| formula | system | theory | remark | result |
|---|---|---|---|---|
| fluorine-passivated β-Ga2O3(010) with 11.6 fluorine atoms per nm² | ligand transfer F* + AlCl(CH3)2 → CH3* + AlFCl(CH3), which hands CH3 to a top Ga atom (originally bonded to 3 F and 2 O), 1.37 nm² surface cell | ωB97M-V//r2SCAN+rVV10 | not checked against measurements; the surface is metastable, as it has a lower form | ΔE_ads before reaction (negative if bound) -2.07 eV; energy change of reaction, separated reactants to products after desorption -0.95 eV; energy of the adsorbed products relative to the separated reactants, before desorption -2.76 eV; energy of the desorbed gaseous product relative to its adsorbed state 1.81 eV |
| (100)-oriented copper with a clean surface | etch step HCl(g) → Cl (on 4 Cu) + H (on 2 Cu) (HCl breaking its H-Cl bond), 1.01 nm² surface cell | r2SCAN+rVV10 | not checked against measurements | ΔE_ads before reaction (negative if bound) -0.30 eV; reaction energy from the separated reactants to the product -1.82 eV |